Simulation summary

RPBE ΔSCF on r2SCAN+rVV10 geometries gives a surface Rh atom (bonded to 9 Rh, and to C of the adsorbate; level with the adsorbate-free surface's top heavy atom; one of 6 alike) beside the adsorbed product of the step AlMe2* → AlMe* + Me* (earlier: AlMe3 monomer dissociates at its bond to Me) on bare Rh(111) (coverage 1.01 per nm²) (remark: its lab check passed, but had no case like this; the product may have lower forms) an EB(Rh 3d5/2) (EF = 0, calibrated to one experimental line) of 306.96 eV and a Rh 3d5/2 binding energy shift relative to the substrate peak of -0.26 eV.